1. IrOCl + O channel of gas-phase IrO₂Cl dissociation: B2GP-PLYP-D3(BJ)//ωB97X-D3(BJ) (remark: not checked against measurements) dissociation energy at 0 K 5.06 eV
2. a-InGaZnO₄ at a low density of 4.75 g/cm³, O atom (bonded to 1 In, 1 Ga and 2 Zn at 1.90 to 2.17 Å), non-defective cell, melt-quench realization 8: HSE06 on r2SCAN geometries (remark: such values missed their lab check; a learned potential made the glass; the sign means little, as η is near 1) nuclear quadrupole coupling constant C_Q of ¹⁷O -2.47 MHz
3. dissociation of adsorbed SiH₂ into adsorbed SiH and H on Ni/Si-terminated NiSi(010) (b < a < c setting): rev-vdW-DF2 (remark: not checked against measurements) reaction energy with each species adsorbed separately -0.16 eV
4. gaseous SnCl2(OMe2), name: dichloro(dimethyl ether)tin: PBE0-D3(BJ)//ωB97X-D3(BJ) (remark: not checked against measurements) IE_v 9.12 eV, adiabatic IP 8.64 eV, adiabatic electron affinity for forming the anion as weakly bound fragments 1.17 eV, VDE (fragmented anion, loosely held together) 1.93 eV
5. beta-silicon nitride [P6₃/m], vacancy on the N sublattice neighboring Mg at the Si position (V_N–Mg_Si), 3-fold Si-coordinated N site, mean distance 1.73 Å, total magnetic moment 0 μB for q = -1 and 1 μB for q = -2: hybrid DFT (HSE06) (remark: such energies were too low in their lab check) vertical emission energy for radiative electron capture at charge state -1 0.44 eV, vertical photoionization energy for electron emission from charge state -2 2.39 eV, vertical emission energy for radiative capture of a hole by the defect in charge state -2 3.38 eV, vertical photoionization energy for hole emission from charge state -1 5.33 eV
6. α-tungsten, diffusion of interstitial O, path: the lowest for long-range travel: RPBE (remark: the same calculation in PBEsol missed its lab check) ΔP_min, lowest principal value of the transition-state elastic dipole tensor less the orientational average of the ground-state one (P > 0 for expansion) -8.8 eV, intermediate principal value of the saddle-point elastic dipole tensor relative to the orientation-averaged ground state (positive = expansive) -1.6 eV, ΔP_max, largest principal elastic dipole of the transition state after subtracting the orientation-averaged ground-state dipole (positive for dilatation of the crystal) 7.8 eV
7. amorphous In-Zn oxide (In:Zn = 1:2), Zn atom (bonded to 4 O; 3.35 Å from the defect) at an O vacancy (charge +2; the missing O was bonded to 1 In and 3 Zn; nearest metals In at 2.3 Å, Zn at 2.4 Å, Zn at 2.5 Å, Zn at 2.7 Å and Zn at 3.3 Å): DFT (r2SCAN) (remark: not checked against measurements; a learned potential made the glass; without the cell's charged background, about 0.2 eV higher per unit of positive charge; with the core hole its sign may differ) ΔEB(Zn 1s, initial state) with respect to the pristine-film Zn average 0.05 eV, Zn 1s binding energy shift in the initial-state approximation, relative to the same atom without the defect -0.05 eV
8. the gas-phase dissociation B2Cl4⁺ → BCl2BCl + Cl⁺, parent molecule: diboron tetrachloride: ωB97M-V//ωB97X-D3(BJ) (remark: not checked against measurements) 0 K dissociation energy 7.80 eV
9. Ru(0001) surface covered by disordered RuO₂ with 3.8 OH/nm² (Ru native-oxide model), reaction O-H* + Hf(NMe2)4 → O-Hf(NMe2)3* + HNMe2 (Hf(NMe2)4 = tetrakis(dimethylamido)hafnium) at a full inhibitor layer of aniline (bound by aniline + OH* → C6H6N* + H2O; 3.8 per nm²), less one molecule per cell,, 1.57 nm² surface unit cell: optB88-vdW//r2SCAN+rVV10 (remark: not checked against measurements; its electronic state is in doubt; one patch of a glass that a learned potential made) reaction energy from the separated reactants to the adsorbed products -1.62 eV, E(separated products) − E(separated reactants) -1.24 eV
10. Ru₂Si [Pnma], vacancy on the Si sublattice (V_Si): r2SCAN + transition-state theory with r2SCAN vibrations (remark: this method missed its lab check on diffusion in compounds; its lowest form is Ru vacancy plus Ru on Si's site) log10 of the defect diffusion coefficient along the c axis in cm²/s at 300 °C -24.9
11. wurtzite zinc(II) oxide [P6₃mc], diffusion of interstitial H, path: the lowest for long-range travel, charge +1: DFT (PBEsol) (remark: a rival form or path lies close; not checked against measurements) activation volume for migration (positive when the barrier increases with pressure) -5.0 Å3, strain derivative of the migration barrier for biaxial strain in the (001) plane (tensile positive) -9 meV/%, smallest signed change in migration barrier per unit tensile strain over all orientations, uniaxial stress along [100] -7 meV/%, max. dE_m/dε over orientations (uniaxial stress ∥ [100], tensile ε > 0) 0 meV/%
12. amorphous Ga-Zn-O with Ga:Zn = 1:2, Ga atom (with a share of the trapped electrons; neighbours O at 1.82, 1.89 and 1.89 Å; nearest metal Ga at 2.52 Å; 1.57 Å from the defect) at an O vacancy (charge 0; the missing O was bonded to 2 Ga and 1 Zn; nearest metals Ga at 1.5 Å, Ga at 1.6 Å, Zn at 2.0 Å, Zn at 2.7 Å and Zn at 3.6 Å): LAK on r2SCAN geometries (remark: such values missed their lab check; a learned potential made the glass) ⁷¹Ga QCC (C_Q) -14.1 MHz, asymmetry parameter of the nuclear quadrupole interaction 0.71
13. diamond cubic silicon [Fd-3m], Co at a substitutional site (Co_Si), charge -2, spin 3/2, about Td symmetry, nucleus: Si with 4 Si at 2.35 to 2.36 Å, 3.84 Å from the atom with the most spin, mean of 12 alike: PBEsol on HSE06 geometries (remark: sensitive to the k-mesh) integrated spin magnetization in the atom's Voronoi volume 0.026 electrons
14. 4H-silicon carbide [P6₃mc], N interstitial defect (Nᵢ), at the chemical-potential limit giving the lowest formation energy, Δμ(N) = -1.79 eV (elemental reference): r2SCAN with HSE06 band edges (remark: a lower state may be missing; not checked against measurements) E_f(q = +2, EF = E_VBM) 4.45 eV, E_f(q = +1, EF = E_VBM) 4.74 eV, E_f(q = 0, EF = E_VBM) 5.74 eV, E_f(q = -1, EF = E_VBM) 7.98 eV, E_form (EF at midgap) 5.74 eV
15. aqueous conversion of [Al(C4H2O4)(H2O)4]⁺ (octahedral, singlet, ligand bound by 2 carboxyl O) to [Al(C4H2O4)(H2O)5]⁺ (octahedral, singlet, ligand bound by 1 carboxyl O), balanced by liquid water; ligand, in any protonation state: maleate: ωB97M-V/SMD//B3LYP-D4 with no outer waters (remark: not checked against measurements) ΔG°(25 °C) 10.9 kJ/mol
16. *CHC(C)O → *CC(C)O + *H over Mo(111): RPBE//rev-vdW-DF2 (remark: not checked against measurements) reaction energy with each species adsorbed separately 0.46 eV
17. zinc-blende gallium(III) phosphide, Sb at the Ga position (Sb_Ga), charge-neutral: DFT (r2SCAN) (remark: its structure depends on the supercell's size) Sb self-force constant along the softest principal axis 7.3 eV/Å², on-site force constant of Sb along the intermediate principal axis 9.3 eV/Å², on-site force constant of Sb along the stiffest direction 9.3 eV/Å²
18. quartz (silicon dioxide) [P3₂21], Ge at the Si position (Ge_Si), charge -1, spin 1/2, about C1 symmetry, nucleus: O with 1 Si at 1.59 Å and 1 Ge at 1.80 Å, 1.8 Å from the atom with the most spin: r2SCAN on HSE06 geometries (remark: a lower, rearranged state exists) eQV_zz/h at the ¹⁷O nucleus -5.55 MHz, integrated spin magnetization in the atom's Voronoi volume 0.029 electrons
19. amorphous Ga-Zn oxide (Ga:Zn = 2:1), O atom (bonded to 1 Ga and 3 Zn at 1.84 to 2.18 Å), defect-free, quenched sample 1: HSE06 on r2SCAN geometries (remark: such values missed their lab check; a learned potential made the glass) nuclear quadrupole coupling constant C_Q of ¹⁷O -3.82 MHz
20. Cl substituting for Co at the coincidence interface of Si-terminated CoSi2(111) with Ru(0001), solute coverage 1 atom per 0.86 nm², 7:13 coincidence cell, 5.2° rotation, Ru strained 2% and 2%: DFT (PBEsol) (remark: not checked against measurements; an idealized interface, with no sites tried inside the Ru) E_seg at the most stable segregation site, relative to a substitutional site in bulk CoSi₂ (negative if bound) -0.92 eV
21. aqueous cleavage of the Si-H bond of Si(SiH3)(CH3)(OH)-H (a cluster model of silicon with carbon) by HF2⁻, plus 3 explicit H2O, etchant conc. 1 M, proceeding associatively: LC-ωPBE-D3(BJ)/SMD//B3LYP-D4 (remark: this method missed its lab check; the change with temperature is unreliable) log₁₀(k_TST/s⁻¹) per bond (80 °C, [etchant] = 1 M) 1.2
22. gas-phase dissociation SiH3(OSiMe3) → SiH2(OSiMe3) + H: ωB97M-V//ωB97X-D3(BJ) (remark: not checked against measurements) dissociation energy at 0 K 3.96 eV
23. c-boron arsenide, P at the B position (P_B), N_defect = 1E+20 cm-3, zero defect charge: PBEsol (partly with r2SCAN force constants) + T-matrix and Boltzmann transport (remark: the same calculation in r2SCAN missed its lab check; rough, as its electronic state depends on the k-points; the force constants are rough) mean defect scattering rate of 1.5 THz phonons 7.6 ns⁻¹, mean defect scattering rate of 2 THz phonons 97 ns⁻¹, mean defect scattering rate of 3 THz phonons 120 ns⁻¹, mean defect scattering rate of 4 THz phonons 83 ns⁻¹, mean defect scattering rate of 6 THz phonons 65 ns⁻¹, mean defect scattering rate of 8 THz phonons 51 ns⁻¹
24. SnAgY [P6₃mc], r2SCAN-relaxed structure: HSE06 + Boltzmann transport with a constant mean free path (remark: the same calculation in r2SCAN missed its lab check; the mean Hall coefficient's sign depends on the scattering that is assumed; so anisotropic that a polycrystal's value can lie far from the mean) ordinary low-field Hall coefficient RH for B ∥ a at 295 K (negative for electrons) -36.5 ×10⁻¹⁰ m³/C, ordinary weak-field Hall coefficient at 295 K with the field along the c axis (negative for electron-like carriers) 6.11 ×10⁻¹⁰ m³/C, direction-averaged ordinary low-field Hall coefficient RH at 295 K (negative for electrons) -22.3 ×10⁻¹⁰ m³/C
25. hydrogenated amorphous silicon nitride (a-SiN:H, 20 at.% H, Si₄₄N₆₂H₂₆ supercell), reaction Si-N + NH3 → Si-NH2 + H-N of one molecule with one Si-N bond, single typical site: bond length 1.75 Å, Si under attack with 4 N neighbors, departing N with 3 Si neighbors and angles to the bond of 116° and 125°: PBE0-D3(BJ) on r2SCAN+rVV10 geometries (remark: the same calculation in r2SCAN+rVV10 missed its lab check on reaction energies; the glass is a bond-switching model; the attacked bond doesn't fully break) ΔEr with respect to the isolated gas molecule and the empty glass host (exothermic if < 0) 1.85 eV
26. TiO₂ in the rutile structure with Ga on 2 of the Ti sites and 1 O site left vacant in 8 formula units, lowest-energy configuration found, (001) film under +2% biaxial strain, space group P1, ideal rutile axes with a ≤ b: r2SCAN+rVV10 (remark: this method missed its lab check; the cell is polar, so this may be a frozen ferroelectric's response; r2SCAN+rVV10 missed a lab check of how strain shifts anatase's soft mode; undoped rutile TiO2 comes out much too soft) ω_soft (E ∥ a) 65 1/cm, b-axis soft-mode frequency 65 1/cm, frequency of the soft mode polarized along c 147 1/cm, Δε_soft/ε_ion along a 0.17, relative contribution of the soft mode to the lattice dielectric constant along b 0.33, relative weight of the soft mode in the phonon part of the permittivity (E ∥ c) 0.27
27. Ru(0001), with a full layer of H in fcc hollows, surface Ru atom (bonded to 2 H and 9 Ru, and to Br of the adsorbate; level with the adsorbate-free surface's top heavy atom; one of 3 alike) beside adsorbed atomic Br, coverage 0.99 per nm²: r2SCAN+rVV10 (remark: a bond of the surface opens) r(Ru-H) 1.90 Å, d_min(Ru–Ru) 2.61 Å, length of the longest ruthenium–ruthenium bond 2.75 Å, d(Ru–Br_ads) 2.62 Å
28. polar o-phase (Pca21) Hf₀.₅Zr₀.₅O₂(001) with TiN(110) top and bottom contacts shorted together, 8 cation planes thick, ordered alloy, rock-salt TiN strained to fit the film, abrupt single-domain model, polarization counted from cubic fluorite, planes counted from the interface that the polarization points away from: r2SCAN+rVV10 (remark: not checked against measurements) local density of states at the Fermi energy in cation plane 7 0.010 per eV per cation, local density of states at the Fermi energy in cation plane 8 0.15 per eV per cation
29. unsupported ultrathin film of rutile-phase TiO₂ (P42/mnm) consisting of 4 cation planes parallel to (110), cell: 2×1, cell area: 38 Å², NH₃ uptake: 1 per face per cell: LDA on r2SCAN+rVV10 geometries (remark: not checked against measurements) surface energy (mean of both faces, relative to the crystal and free NH3 at 0 K) 0.20 J/m2, ΔE_ads per NH₃ vs. the bare slab (exothermic if negative) -1.367 eV
30. reaction [Cr(OH)(H₂O)₅]²⁺ ⇌ [Cr(OH)₂(H₂O)₄]⁺ + H⁺ in aqueous solution: r2SCAN-D4/SMD//B3LYP-D4 with 12 explicit outer waters (remark: the same calculation in ωB97M-V/SMD missed its lab check; the method's mean absolute error on like measurements is 2.6 log units) pK_a at 25 °C 3.1
31. amorphous In-Ga-Zn-O (In:Ga:Zn = 1:2:1), Zn atom (bonded to 4 O; 2.39 Å from the defect) at an O vacancy holding one H (charge +1; as H on metal; the missing O was bonded to 3 Ga; nearest metals Ga at 1.9 Å, Ga at 2.3 Å, Ga at 2.3 Å, Zn at 2.5 Å and Ga at 3.4 Å): LAK on r2SCAN geometries (remark: such values missed their lab check; a learned potential made the glass) ⁶⁷Zn NQCC (C_Q) 38.5 MHz
32. Ba-substituted m-phase Hf₀.₅Zr₀.₅O₂ (P21/c) with a Ba cation fraction of 3.12% and a compensating O-vacancy fraction of 1.56%, Zr₁₆Hf₁₅BaO₆₃ SQS supercell, one configuration, matched to the polar phase's (001) plane at -1% biaxial strain, own lowest-energy orientation: r2SCAN+rVV10 (remark: not checked against measurements) short lattice constant of the pseudocubic cell 4.992 Å, intermediate pseudocubic lattice parameter 5.219 Å, longest edge of the pseudocubic cell 5.311 Å